{"formula": "orthorhombic Nb2VCoP2 (niobium vanadium cobalt phosphide)", "sg": "No. 26", "xc": "r2SCAN", "bulk elastic modulus [GPa]": 235}
{"formula": "rhombohedral Mn-Fe-Co compound Mn3Fe5Co8", "sg": "No. 166", "xc": "r2SCAN", "V/N [Å3/atom]": 11.5}
{"formula": "trigonal KNaCdTe2 (potassium sodium cadmium telluride)", "sg": "No. 156", "xc": "r2SCAN", "V/N [Å3/atom]": 34.5}
{"formula": "orthorhombic W2HBr5", "sg": "No. 40", "xc": "r2SCAN+U+rVV10", "net magnetic moment μ [μB/atom]": 0.00}
{"formula": "hexagonal Hf-Mn compound HfMn2", "sg": "No. 194", "case": "element: H", "xc": "r2SCAN", "average binding energy of interstitial H [eV atom⁻¹]": 0.21, "volumetric swelling on hydrogen uptake [%]": 19.2, "number of H atoms inserted per formula unit": 3, "energy of the H-filled structure relative to competing phases [meV atom⁻¹]": 76, "magnitude of ΔV per incorporated H atom [Å³]": 3.0}
{"formula": "orthorhombic Hf-Al compound Hf2Al3", "sg": "No. 43", "xc": "r2SCAN", "density ρ [g/cm3]": 8.10, "ΔE vs. competing phases [meV atom⁻¹]": 13, "energy of cohesion [eV atom⁻¹]": 5.18, "total DOS at the Fermi energy [per eV per atom]": 0.45, "experiment": "density 8.036 g/cm³ (X-ray)"}
{"formula": "cubic Ca4Pd7As6 (calcium palladium arsenide)", "sg": "No. 229", "xc": "r2SCAN", "V/N [Å3/atom]": 18.3}
{"formula": "orthorhombic BaCdH4 (barium cadmium hydride)", "sg": "No. 36", "xc": "r2SCAN", "V/N [Å3/atom]": 14.8}